Simulation summary

When the reaction [C6H6N]* + Mo(PhEt)2 → [C6H6N]Mo(PhEt)* + PhEt (Mo(PhEt)2 = bis(ethylbenzene)molybdenum) at a full inhibitor layer of aniline (bound by aniline → C6H6N* + ½ H2; 4.5 per nm²) on clean TiN (100) facet (supercell area of 1.78 nm²) is calculated with rev-vdW-DF2//r2SCAN+rVV10 (remark: not checked against measurements; a structure isn't fully relaxed; from a constrained structure, not a true saddle), the transition-state energy (relative to the separated reactants) is 5.77 eV.

We ran r2SCAN+rVV10 on the reaction HfCp(NMe2)3 → C11H22HfN3* + H* (by C-H scission; HfCp(NMe2)3 = (cyclopentadienyl)tris(dimethylamido)hafnium) at a full inhibitor layer of 1-hexyne (bound by BuCCH → C6H9* + ½ H2; 6.1 per nm²), less one molecule per cell, on clean (111) facet of Cu (supercell area of 1.48 nm²) (remark: not checked against measurements; a surface atom is drawn up, over an unknown barrier; from a constrained structure, not a true saddle) and found that its transition-state energy (relative to the separated reactants) is 2.72 eV, its activation barrier (from the adsorbed state) is 3.38 eV and its shift of the transition-state energy by the inhibitor (inhibited less uninhibited surface, each at its best site) is 3.36 eV.

When the reaction [C4H10O3P]* + Ru(chd)(CO)3 → [C4H10O3P]Ru(chd)(CO)2* + CO (Ru(chd)(CO)3 = tricarbonyl(1,3-cyclohexadiene)ruthenium) at a full inhibitor layer of butylphosphonic acid (bound by BuPO3H2 + OH* → PC4H10O3* + H2O; 3.4 per nm²) on amorphous SiO2 with 4.1 OH per nm² (1.45 nm² cell) is calculated with r2SCAN+rVV10 (remark: not checked against measurements; from a constrained structure, not a true saddle; one patch of a glass that a learned potential made; the slab has a lower form), the transition-state energy (relative to the separated reactants) is 1.04 eV and the activation barrier (from the adsorbed state) is 1.80 eV.

We ran rev-vdW-DF2 on r2SCAN+rVV10 geometries on the reaction Si-N + NH3 → Si-NH2 + H-N of one molecule with one Si-N bond in hydrogenated amorphous silicon carbonitride (SiCN:H) with 39% H (modelled as Si36N22C28H54) (mean over 3 typical bonds) (remark: barely checked against measurements; the glass is a bond-switching model; probably about 0.2 eV too low, to judge by coupled cluster on molecules; at some sites the attacked bond doesn't fully break; at some sites a higher saddle may lie on the way) and found that its transition-state energy (relative to the free gas and the empty glass) is 2.28 eV and its activation barrier (from the molecule's lowest state beside the bond) is 2.42 eV.

When the reaction Si-O + HF → Si-F + H-O of one molecule with one Si-O bond in porous organosilica glass (SiCOH) with Me/Si = 2/3 (simulation cell: Si27C18O45H54) (one bond chosen as representative, 1.62 Å long, coordination 3 O + 1 C at the attacked Si and 2 Si at the leaving O, angle at that O 139°) is calculated with r2SCAN+rVV10 (remark: barely checked against measurements; the glass is a bond-switching model; probably about 0.2 eV too low, to judge by coupled cluster on molecules; the highest of 2 saddles), the transition-state energy (relative to the free gas and the empty glass) is 0.91 eV and the activation barrier (from the molecule's lowest state beside the bond) is 1.41 eV.

When the reaction HfCp(NMe2)3 → C11H22HfN3* + H* (by C-H scission; HfCp(NMe2)3 = (cyclopentadienyl)tris(dimethylamido)hafnium) at a full inhibitor layer of butanal (bound by butanal → C4H7O* + ½ H2; 3.8 per nm²) on clean (0001) facet of Ru (supercell area of 1.57 nm²) is calculated with r2SCAN+rVV10 (remark: not checked against measurements; an unconfirmed saddle), the transition-state energy (relative to the separated reactants) is 0.41 eV, the activation barrier (from the adsorbed state) is 1.18 eV and the shift of the transition-state energy by the inhibitor (inhibited less uninhibited surface, each at its best site) is 3.47 eV.

We ran optB88-vdW//r2SCAN+rVV10 on the reaction O-H* + Hf(NO3)4 → O-Hf(NO3)3* + HNO3 on amorphous HfO2 with 6.7×10¹⁴ OH/cm² (supercell area of 1.19 nm²) (remark: r2SCAN+rVV10 missed its lab check on barriers; one patch of a glass that a learned potential made) and found that its transition-state energy (relative to the separated reactants) is -1.52 eV.

We ran rev-vdW-DF2//r2SCAN+rVV10 on the reaction Mo(CO)6 → Mo(CO)5* + CO at a full inhibitor layer of pivalic acid (bound by tBuCOOH + OH* → C5H9O2* + H2O; 3.6 per nm²), less one molecule per cell, on amorphous Al2O3 with 7.2×10¹⁴ OH/cm² (supercell area of 1.11 nm²) (remark: not checked against measurements; one patch of a glass that a learned potential made; the slab has a lower form) and found that its transition-state energy (relative to the separated reactants) is 1.67 eV, its activation barrier (from the adsorbed state) is 2.12 eV, its reaction energy (from the separated reactants to the adsorbed products) is 1.61 eV and its reaction energy (from the separated reactants to the separated products) is 1.39 eV.

We ran rev-vdW-DF2//r2SCAN+rVV10 on the reaction N-H* + WCl5 → N-WCl4* + HCl on non-crystalline Si3N4 with 4.3 surface NH2 and 4.3 surface NH per square nanometer (supercell area of 1.16 nm²) (remark: r2SCAN+rVV10 missed its lab check on barriers; its edge-sharing tetrahedra may be unusually reactive; one patch of a glass that a learned potential made; other bonds change too; the slab has a lower form) and found that its transition-state energy (relative to the separated reactants) is -1.31 eV.

We ran r2SCAN+rVV10 on the reaction Si-N + H2O → Si-OH + H-N of one molecule with one Si-N bond in H-containing amorphous SiBCN (8 at.% H, simulated as Si28B24N54C8H10) (at one representative 1.71 Å Si–N bond, attacked Si coordinated by 3 N and 1 C, leaving N by 1 H and 2 Si at 114° and 128° to that bond) (remark: barely checked against measurements; the glass is a bond-switching model; this glass's gap and easiest reactions may be those of defects; probably about 0.2 eV too low, to judge by coupled cluster on molecules; the attacked bond doesn't fully break) and found that its transition-state energy (relative to the free gas and the empty glass) is 1.51 eV and its activation barrier (from the molecule's lowest state beside the bond) is 2.20 eV.

We ran r2SCAN+rVV10 on the reaction HfCl4 → HfCl3* + Cl* at a full inhibitor layer of diethyl disulfide (bound by Et2S2 → 2 C2H5S*; 2.7 per nm²), less one molecule per cell, on clean (110) facet of W (supercell area of 1.48 nm²) (remark: not checked against measurements; the inhibitors move aside, over an unknown barrier; the top may be a constrained point on the way into the layer) and found that its transition-state energy (relative to the separated reactants) is -0.66 eV and its shift of the transition-state energy by the inhibitor (inhibited less uninhibited surface, each at its best site) is 2.36 eV.

When the reaction Si-C + HF → Si-F + H-C of one molecule with one Si-C bond in hydrogenated amorphous silicon carbonitride (SiCN:H) with 21% H (modelled as Si46N32C26H28) (at one 2.03 Å bond picked for a low transition state, with the attacked Si bonded to 2 N and 2 C, and the leaving C to 4 Si at angles of 112°, 121° and 131° to the bond) is calculated with PBE0-D3(BJ) on r2SCAN+rVV10 geometries (remark: barely checked against measurements; the glass is a bond-switching model; this glass's gap and easiest reactions may be those of defects; probably about 0.2 eV too low, to judge by coupled cluster on molecules), the transition-state energy (relative to the free gas and the empty glass) is 0.30 eV and the activation barrier (from the molecule's lowest state beside the bond) is 0.33 eV.

When the reaction O-[C5H13O2Si]* + MoO2Cl2 → O-MoOCl2(O[C5H13O2Si])* at a full inhibitor layer of trimethoxy(propyl)silane (bound by Si(nPr)(OMe)3 + H* → SiC5H13O2* + CH4O; 2.0 per nm²) on amorphous TiO2 with 4.1×10¹⁴ OH/cm² (supercell area of 1.46 nm²) is calculated with ωB97M-V//r2SCAN+rVV10 (remark: not checked against measurements; an unconfirmed saddle; one patch of a glass that a learned potential made), the transition-state energy (relative to the separated reactants) is 0.68 eV and the activation barrier (from the adsorbed state) is 2.05 eV.

We ran r2SCAN+rVV10 on the reaction MoO2Cl2 → MoO2Cl* + Cl* at a full inhibitor layer of trimethoxy(propyl)silane (bound by Si(nPr)(OMe)3 → SiC6H15O3* + ½ H2; 1.8 per nm²) on bare Pt(111) (1.67 nm² cell) (remark: not checked against measurements; from a constrained structure, not a true saddle; the top may be a constrained point on the way into the layer) and found that its transition-state energy (relative to the separated reactants) is -0.56 eV and its shift of the transition-state energy by the inhibitor (inhibited less uninhibited surface, each at its best site) is 1.04 eV.

When the reaction B-O + NH3 → B-NH2 + H-O of one molecule with one B-O bond in BPSG with an atomic ratio B:P:Si = 3:2:14 (modeled as Si28B6P4O75) (at a representative 1.36 Å B–O bond, attacked B coordinated by 3 O, leaving O by 1 B and 1 Si, B–O–Si angle 127°) is calculated with rev-vdW-DF2 on r2SCAN+rVV10 geometries (remark: barely checked against measurements; the glass is a bond-switching model; probably about 0.2 eV too low, to judge by coupled cluster on molecules), the transition-state energy (relative to the free gas and the empty glass) is 0.93 eV and the activation barrier (from the molecule's lowest state beside the bond) is 1.67 eV.

When the reaction Ru(tmm)(CO)3 → Ru(tmm)(CO)2* + CO (Ru(tmm)(CO)3 = tricarbonyl(trimethylenemethane)ruthenium) at a full inhibitor layer of bis(dimethylamino)dimethylsilane (bound by SiMe2(NMe2)2 + H* → SiC4H12N* + C2H7N; 2.3 per nm²) on hydroxylated monoclinic ZrO2(-111), with 4.5 bridging OH per nm² (1.33 nm² cell) is calculated with r2SCAN+rVV10 (remark: not checked against measurements; from a constrained structure, not a true saddle; the reference layer relaxed to a lower form), the transition-state energy (relative to the separated reactants) is 5.48 eV, the activation barrier (from the adsorbed state) is 5.87 eV and the shift of the transition-state energy by the inhibitor (inhibited less uninhibited surface, each at its best site) is 4.78 eV.

When the reaction Al-N + H2O → Al-OH + H-N of one molecule with one Al-N bond in Al3O3N (amorphous) (for one 1.87 Å bond picked to give a low-energy transition state, where N bonded to 4 Al (at 82°, 110° and 156° to the bond) is displaced from Al bonded to 2 O and 2 N) is calculated with rev-vdW-DF2 on r2SCAN+rVV10 geometries (remark: barely checked against measurements; a learned potential made the glass; probably about 0.2 eV too low, to judge by coupled cluster on molecules; the search is unsure in glasses with a metal), the transition-state energy (relative to the free gas and the empty glass) is 0.45 eV.

When the reaction Si-O + NH3 → Si-NH2 + H-O of one molecule with one Si-O bond in CH2-bridged OSG (SiCOH) with CH2 at 25% of the bridging sites (modeled as Si32C16O48H32) (single reaction site picked for a low TS: breaking bond 1.62 Å, first shell of attacked Si 4 O, first shell of leaving O 2 Si, angle at leaving atom 162°) is calculated with rev-vdW-DF2 on r2SCAN+rVV10 geometries (remark: barely checked against measurements; the glass is a bond-switching model; probably about 0.2 eV too low, to judge by coupled cluster on molecules), the transition-state energy (relative to the free gas and the empty glass) is 0.99 eV and the activation barrier (from the molecule's lowest state beside the bond) is 1.25 eV.